Within HSE06+D3, S1 Se2 Y2 (#166) (with the lattice vectors of Bi2SSe2) (remark: without LO-TO splitting) is found to have a maximum zone-center phonon frequency (no LO-TO splitting) of 264 cm⁻¹.
hcp gold (ε_[11-20] = -1%, uniaxial) was studied in HSE12s (remark: doubtful: the k-mesh, or the interpolation on it, may be too coarse), where its lowest q = 0 optical phonon frequency ν_opt (minus sign if imaginary) equals 46.11 cm⁻¹.